With r²SCAN, we obtain for GaHf4GeC2 (P-6m2, no. 187) a bulk modulus of 157 GPa.

With r²SCAN, we obtain for Ga9Ni2Y3 (Immm, no. 71) a bulk modulus of 94 GPa.

Calculations on Pd4Mg8La (I4/mmm, no. 139) with r²SCAN yield a bulk modulus of 71 GPa.

Calculations on TcLi4H5 (I4/m, no. 87) with r²SCAN yield a bulk modulus of 53 GPa.

With r²SCAN, we obtain for SrCF (C2/m, no. 12) a bulk modulus of 57 GPa.

With r²SCAN, we obtain for SnTi2Sc (Cmcm, no. 63) a bulk modulus of 93 GPa.

Calculations on LuB4 (P4/mbm, no. 127) with r²SCAN yield a bulk modulus of 187 GPa.

Calculations on RhPtZn3Sn2 (P63/mmc) with r²SCAN yield a bulk modulus of 125 GPa.

With r²SCAN, we obtain for AlBa5 (P4/mmm, no. 123) a bulk modulus of 11 GPa.

Calculations on Ca(HSeO4)2·H2O (P2_1/c, no. 14) with r²SCAN+rVV10 yield a bulk modulus of 38 GPa.

Calculations on Tm5Si2Sb2 (Cmce, no. 64) with r²SCAN yield a bulk modulus of 69 GPa.

With r²SCAN, we obtain for Sn3La5O (I4/mcm, no. 140) a bulk modulus of 49 GPa.

With r²SCAN+rVV10, we obtain for SnSr3Se4 (P4/mmm, no. 123) a bulk modulus of 48 GPa.

Calculations on CaSnF6 (Fm-3m) with r²SCAN yield a bulk modulus of 62 GPa.

With r²SCAN+U, we obtain for MnMg2O4 (Cmmm, no. 65) a bulk modulus of 134 GPa.

With r²SCAN, we obtain for Nb7B6C3 (Cmmm) a bulk modulus of 296 GPa.

With r²SCAN, we obtain for Sc4Mg3Pd (P4/mmm) a bulk modulus of 60 GPa.

With r²SCAN, we obtain for Ga3Rh (Cmcm, no. 63) a bulk modulus of 113 GPa.

With r²SCAN, we obtain for Co4ZrP2 (P4_2/mnm, no. 136) a bulk modulus of 202 GPa.

Calculations on TiLu2O5 (Pnma, no. 62) with r²SCAN yield a bulk modulus of 156 GPa.

With r²SCAN, we obtain for PdRh6V (P4/mmm, no. 123) a bulk modulus of 263 GPa.

With r²SCAN, we obtain for Sc10As3Se3 (P-62m, no. 189) a bulk modulus of 91 GPa.

Calculations on MnFeAlB2 (Amm2) with r²SCAN yield a bulk modulus of 194 GPa.

Calculations on CrSe2 (R3m) with r²SCAN+rVV10 yield a bulk modulus of 38 GPa.